crystal & system & functional & remark & net s spin on the atom (in its PAW sphere) [electrons] & net p spin on the atom (in its PAW sphere) [electrons] & net d spin on the atom (in its PAW sphere) [electrons] \\
\hline
amorphous-phase InGaZnO₄ & Ga atom (neighbours O at 1.83, 1.86, 1.86 and 1.87 Å; nearest metal Zn at 2.81 Å; 2.53 Å from the defect) at interstitial H (charge 0; as H on metal; nearest metals Zn at 2.0 Å, Ga at 2.3 Å, Ga at 2.5 Å, Zn at 2.6 Å and Zn at 2.7 Å) & HSE06 on r2SCAN geometries & a learned potential made the glass; the structure isn't a minimum in HSE06; this form is never the stable one in HSE06 & -0.002 & -0.002 & 0.001 \\